First-principles data

Calculations on zinc blende GaN doped with 45.8% Sc on the cation sites (σ = 0, single SQS configuration, Ga26Sc22N48) with DFT-LDA (remark: not checked against measurements) yield an energy relative to the wurtzite-type (B4) structure of 79.6 meV per formula unit.
With HSE06 on r2SCAN+rVV10 geometries, we obtain for layered hexagonal (held flat) AlN with Mg on 25% of the cation sites and Hf on 25% of the cation sites (stress-free, one quasi-random Al24Mg12Hf12N48 cell) (remark: not checked against measurements) an energy relative to the wurtzite-type (B4) structure of 30.9 meV per formula unit.
With DFT (PBEsol), we obtain for the zinc blende phase of AlN with 2.08% of the cations and 2.08% of the N atoms removed to form compensating vacancies (Al47N47 supercell, cell shape and volume relaxed to zero stress) (remark: not checked against measurements) an energy relative to the wurtzite-type (B4) structure of 58.6 meV per formula unit.
With r2SCAN meta-GGA, we obtain for planar-constrained hexagonal h-GaN with 33.3% of the cations replaced by Lu (σ = 0, single SQS configuration, Ga32Lu16N48) (remark: not checked against measurements) an energy relative to the wurtzite-type (B4) structure of 246.9 meV per formula unit.
With DFT (PBEsol), we obtain for the layered hexagonal polymorph of Al0.67Sc0.33N (kept unbuckled) containing 2.08% titanium in its cation sublattice and 2.08% carbon in its anion sublattice (σ = 0, single SQS configuration, Al31Sc16TiCN47) (remark: not checked against measurements) an energy relative to the wurtzite-type (B4) structure of 36.3 meV per formula unit.
Calculations on zinc blende GaN (fully relaxed cell) with HSE06 on r2SCAN+rVV10 geometries (remark: not checked against measurements) yield an energy relative to the wurtzite-type (B4) structure of 18.9 meV per formula unit.
Calculations on rock salt ZnO with uncompensated vacancies on 6.25% of the O sites (stress-free, Zn48O45 cell) with r2SCAN+rVV10 (remark: this method missed its lab check; an electronic state is unsure) yield an energy relative to the wurtzite-type (B4) structure of 191.7 meV per formula unit.
Calculations on zinc blende ZnO doped with 8.33% Ca on the cation sites (σ = 0, single SQS configuration, Zn44Ca4O48) with HSE06 on r2SCAN+rVV10 geometries (remark: not checked against measurements) yield an energy relative to the wurtzite-type (B4) structure of 28.9 meV per formula unit.
Calculations on rock salt Zn0.67Mg0.33O with uncompensated vacancies on 2.08% of the O sites (σ = 0, single SQS configuration, Zn32Mg16O47) with DFT (PBEsol) (remark: the same calculation in r2SCAN+rVV10 missed its lab check) yield an energy relative to the wurtzite-type (B4) structure of 81.4 meV per formula unit.
Calculations on sphalerite-type AlN with Zr occupying 18.8% of the cation sublattice and compensating vacancies occupying 6.25% of it (σ = 0, single SQS configuration, Al36Zr9N48) with HSE06 on r2SCAN+rVV10 geometries (remark: not checked against measurements) yield an energy relative to the wurtzite-type (B4) structure of 115.4 meV per formula unit.
Calculations on rock salt Al0.75Sc0.25N with La on 4.17% of the cation sites (stress-free, one quasi-random Al34Sc12La2N48 cell) with HSE06 on r2SCAN+rVV10 geometries (remark: the same calculation in r2SCAN+rVV10 missed its lab check) yield an energy relative to the wurtzite-type (B4) structure of 286.0 meV per formula unit.
With r2SCAN meta-GGA, we obtain for zinc blende AlN with Y on 4.17% of the cation sites (stress-free, one quasi-random Al46Y2N48 cell) (remark: not checked against measurements) an energy relative to the wurtzite-type (B4) structure of 56.2 meV per formula unit.
Calculations on planar-constrained hexagonal h-Al0.83Sc0.17N with 16.7% of the cations replaced by Ga (σ = 0, single SQS configuration, Al32Sc8Ga8N48) with r2SCAN+rVV10 (remark: not checked against measurements) yield an energy relative to the wurtzite-type (B4) structure of 204.0 meV per formula unit.
With r2SCAN meta-GGA, we obtain for layered hexagonal AlN co-doped with 4.17 cat% Mg and 4.17 cat% Zr, held flat (σ = 0, single SQS configuration, Al44Mg2Zr2N48) (remark: not checked against measurements) an energy relative to the wurtzite-type (B4) structure of 192.7 meV per formula unit.
Calculations on layered hexagonal AlN co-doped with 4.17 cat% Mg and 2.08 cat% V, held flat (σ = 0, single SQS configuration, Al45Mg2VN48) with r2SCAN+rVV10 (remark: not checked against measurements) yield an energy relative to the wurtzite-type (B4) structure of 185.1 meV per formula unit.
With r2SCAN meta-GGA, we obtain for zinc blende GaN with Mg on 12.5% of the cation sites and Ti on 12.5% of the cation sites (stress-free, one quasi-random Ga36Mg6Ti6N48 cell) (remark: not checked against measurements) an energy relative to the wurtzite-type (B4) structure of 3.4 meV per formula unit.
With r2SCAN meta-GGA, we obtain for cubic rocksalt (B1) GaN with calcium and niobium substituting 4.17% and 2.08% of the cations, respectively (σ = 0, single SQS configuration, Ga45Ca2NbN48) (remark: the same calculation in r2SCAN+rVV10 missed its lab check) an energy relative to the wurtzite-type (B4) structure of 824.4 meV per formula unit.
Calculations on cubic rocksalt (B1) GaN with magnesium and zirconium substituting 25% and 25% of the cations, respectively (σ = 0, single SQS configuration, Ga24Mg12Zr12N48) with HSE06 on r2SCAN+rVV10 geometries (remark: the same calculation in r2SCAN+rVV10 missed its lab check) yield an energy relative to the wurtzite-type (B4) structure of 246.8 meV per formula unit.
With r2SCAN+rVV10, we obtain for layered hexagonal (held flat) AlN with Ca on 4.17% of the cation sites and V on 2.08% of the cation sites (stress-free, one quasi-random Al45Ca2VN48 cell) (remark: not checked against measurements) an energy relative to the wurtzite-type (B4) structure of 200.6 meV per formula unit.
With DFT-LDA, we obtain for zinc blende GaN with Yb on 25% of the cation sites (stress-free, one quasi-random Ga36Yb12N48 cell) (remark: not checked against measurements) an energy relative to the wurtzite-type (B4) structure of 63.6 meV per formula unit.
Calculations on NaCl-type Al0.67Sc0.33N with calcium substituting for 18.8% of the cations and charge-balancing vacancies at 6.25% of the nitrogen positions (σ = 0, single SQS configuration, Al23Sc16Ca9N45) with HSE06 on r2SCAN+rVV10 geometries (remark: the same calculation in r2SCAN+rVV10 missed its lab check) yield an energy relative to the wurtzite-type (B4) structure of 25.3 meV per formula unit.
With HSE06 on r2SCAN+rVV10 geometries, we obtain for layered hexagonal AlN co-doped with 4.17 cat% Mg and 4.17 cat% Hf, held flat (σ = 0, single SQS configuration, Al44Mg2Hf2N48) (remark: not checked against measurements) an energy relative to the wurtzite-type (B4) structure of 179.5 meV per formula unit.
With r2SCAN+rVV10, we obtain for cubic rocksalt (B1) AlN with 16.7% yttrium substitution on the cation sublattice (σ = 0, single SQS configuration, Al40Y8N48) (remark: this method missed its lab check) an energy relative to the wurtzite-type (B4) structure of 365.4 meV per formula unit.
Calculations on cubic rocksalt (B1) GaN with zinc and silicon substituting 16.7% and 16.7% of the cations, respectively (σ = 0, single SQS configuration, Ga32Zn8Si8N48) with r2SCAN meta-GGA (remark: the same calculation in r2SCAN+rVV10 missed its lab check) yield an energy relative to the wurtzite-type (B4) structure of 872.7 meV per formula unit.